We ran HSE06 on Si on Hf's site next to interstitial Li in monoclinic HfO2 (P21/c) (charge 0, spin 1/2, about C1 symmetry, nucleus: O with 1 Li at 2.04 Å and 3 Hf at 2.10 to 2.15 Å, 2.87 Å from the atom with the most spin) (remark: this charge is never the stable one) and found that its ¹⁷O isotropic hyperfine coupling constant is -33.7 MHz, its axial component of the ¹⁷O hyperfine tensor, (A∥ − A_iso)/2 is -5.06 MHz, its oxygen-17 quadrupole coupling constant (QCC) is 1.38 MHz, its EFG asymmetry parameter η is 0.70, its site spin magnetisation (Voronoi-cell integration) is 0.042 electrons and its s contribution to the site's PAW-sphere spin magnetisation is 0.004 electrons. When As on Si's site next to Zr on Si's site in α-quartz SiO2 (P3221) (charge 0, spin 1/2, about C1 symmetry, nucleus: Zr with 5 O at 1.92 to 2.84 Å, part of the defect, 3.25 Å from the atom with the most spin) is calculated with PBEsol on HSE06 geometries (remark: this charge is never the stable one; the isotropic part is numerically unsure by about 3 MHz; the isotropic part lacks core polarization), the isotropic hyperfine parameter a for zirconium-91 is -2.04 MHz.